an interstitial N2 molecule in amorphous InGaZnO4 of low density (5.24 g/cm³), at a site beside a void where it rests at charge 0 as an N2 molecule, with N bonded to no metal, and N bonded to no metal, Fermi level at the conduction band minimum, against N2 gas
functional: HSE06 (relaxed in HSE06)
remark: a learned potential made the glass; not checked against measurements; without dispersion; one site in one model
E_f (q = 0): 0.07 eV